First-principles data

crystal, symmetry, case, theory, remark, result
3C-silicon carbide, F4̄3m, "Al substitutional on Si (Al_Si), net spin 1 μB at charge 0 and 0 μB at charge -1", DD-r2SCAN, -, configuration coordinate displacement ΔQ for the 0/-1 transition 0.66 amu^½ Å; largest shift in atomic position between the relaxed 0 and -1 charge states 0.06 Å
alpha-Al2O3, R-3c, "As on O's site, net spin 0 μB at charge +3 and 1 μB at charge +2, in a metastable form at charge +2", HSE, it has rearranged away from the named sites; one charge is never the lowest (negative U), configuration coordinate displacement ΔQ for the +3/+2 transition 3.60 amu^½ Å; largest shift in atomic position between the relaxed +3 and +2 charge states 0.34 Å